Simulation summary

DFT-r2SCAN gives N on O's site in amorphous Ga-Zn oxide (Ga:Zn = 5:1) (at an O site originally bonded to Ga at 1.84 Å, Ga at 1.92 Å, Ga at 1.96 Å, Fermi level at the conduction band minimum, against ½N2 and ½O2) (remark: a learned potential made the glass; not checked against measurements, and a related check on crystals missed; one site in one model) an E_f (q = +1) of 6.41 eV and an E_f (q = -1) of 3.65 eV.
r²SCAN+rVV10//rev-vdW-DF2 gives the reaction MoF3* → MoF2* + F* on Si-terminated tetragonal MoSi2(112) (remark: this method puts whole depositions too far uphill; the surface itself rearranges) a ΔEr (each adsorbed species calculated separately) of -0.31 eV.
LC-ωPBE-D3(BJ)/SMD//B3LYP-D4 predicts that the aqueous cleavage of the Si-Ge bond of SiH2(GeH3)-GeH3 (a cluster model of SiGe) by F⁻ (3 further explicit waters, etchant at 1 mol/L, associative path) (remark: this method missed its lab check; no saddle was found, so a constrained structure stands in for it) has a free energy of the second transition state (Si–Ge bond breaking) relative to the isolated reactants at 25 °C of 96.6 kJ mol⁻¹ and a G_rel of the 3rd TS (Si-O bond-forming step, T = 25 °C, zero at separated reactants) of 101.3 kJ mol⁻¹.
DFT-r2SCAN predicts that silicon carbide (P6₃mc) (4H, equibiaxial tensile strain in the (112̄0) plane, out-of-plane stress relaxed) has an average in-plane true stress at 0.8% biaxial strain of 4.51 GPa, an average in-plane true stress at 2% biaxial strain of 10.9 GPa, an average in-plane true stress at 4% biaxial strain of 20.3 GPa, an average in-plane true stress at 6% biaxial strain of 28.3 GPa, an average in-plane true stress at 8% biaxial strain of 34.7 GPa and an average in-plane true stress at 10% biaxial strain of 39.8 GPa.
r²SCAN+rVV10//PBE0-D3(BJ) gives the gas-phase reaction TiCpCl3 → TiCl3 + Cp (remark: not checked against measurements) a reaction enthalpy at 298 K of 322.1 kJ mol⁻¹.
r²SCAN+rVV10 gives the reaction Si-C + NH3 → Si-NH2 + H-C of one molecule with one Si-C bond in amorphous hydrogenated silicon carbide (a-SiC:H) containing 42 at.% hydrogen (Si₄₀C₄₄H₆₀ model) (attack at Si in 4-fold C coordination, breaking a typical 1.88 Å bond to C, which has 2 H and 2 Si nearest neighbors and bond angles of 107°, 108° and 111° with that bond) (remark: the glass is a bond-switching model) a calculated gamma-point energy gap of the simulation cell before exposure to the molecule of 2.92 eV, a calculated cell bandgap at the Γ point with the molecule adjacent, prior to reaction of 2.93 eV, a calculated Γ-point band gap of the cell at the transition state of 1.94 eV and a calculated Γ-point electronic gap of the cell in the reaction's final state of 2.97 eV.
DFT-r2SCAN gives the complex of two manganese atoms replacing two aluminum atoms in aluminum (Fm3̄m) (108-site supercell, 2.86 Å apart, on lattice sites 2.82 Å apart, sharing 4 host neighbours, parallel moments) (remark: this method missed its lab check on indium's pairs in Cu and Ag; may not be converged with the k-mesh) a binding energy (positive for attraction) of -0.028 eV.
r²SCAN+rVV10 gives pyrrole adsorbed on bare RuO2(110) (molecular adsorption, coverage 0.85 nm⁻²) (remark: the slab's magnetism is unchecked; the slab's magnetism is probably much exaggerated) a Bader charge on the adsorbate (net, positive for electron loss) of 1.23 e, a change in surface work function due to the adsorbate of -1.35 eV and an absolute Hirshfeld spin moment of the adsorbate of 0.00 Bohr magnetons.
DFT-PBEsol gives Ti-doped antipolar orthorhombic Pbca HfO₂ with 6.25% of the cation sites occupied by Ti (film constrained in plane to the (111) net of the polar phase, biaxially strained by -3%, own lowest-energy orientation, alloy modeled by one Hf₃₀Ti₂O₆₄ SQS) (remark: not checked against measurements) a shortest edge length of the pseudo-cubic unit cell of 4.924 Å, a middle pseudocubic lattice parameter of 4.982 Å and a longest pseudocubic lattice parameter of 5.148 Å.
rev-vdW-DF2 predicts that Al(CH3)2Cl adsorbed on Al-terminated θ-CuAl2(001) precovered with 2.2 acac per nm² (1.83 nm² cell, acac: acetylacetonate) (remark: the surface itself rearranges; the layer has a lower arrangement that the search missed) has a Bader charge on the adsorbate (net) of -0.04 e, a ΔΦ (after minus before adsorption) of -0.07 eV and a harmonic ν_max of the adsorbate of 3012 1/cm.
DFT-r2SCAN gives Sn substituted at the Ti position in non-crystalline TiN (avg. over sites) (remark: not checked against measurements; a learned potential made the glass) a site-substitution energy against elemental bulk Sn and Ti of 4.88 eV.
HSE06 on r²SCAN geometries gives an In atom (neighbours O at 2.03, 2.19, 2.24, 2.26, 2.29 and 2.30 Å; nearest metal Zn at 3.21 Å; 2.68 Å from the defect) at interstitial H (charge +1; as a hydroxyl; nearest metals Ga at 2.5 Å, Ga at 2.6 Å, In at 2.6 Å, In at 2.7 Å and In at 2.7 Å) in a-InGaZnO₄ cooled at a rate of 3 × 10¹² K/s (remark: such values missed their lab check, which had only other elements; a learned potential made the glass) a quadrupole coupling constant C_Q of ¹¹⁵In of -222 MHz and a ηQ of 0.80.